Calculated properties

| crystal | space group | theory | permittivity at 633 nm (ε1) | permittivity at 633 nm (ε2) |
|---|---|---|---|---|
| PtTe | #166 | r²SCAN+rVV10 | -4.0 | 25 |
| Ni5PtZn2 | Cmmm | r2SCAN | -10 | 22 |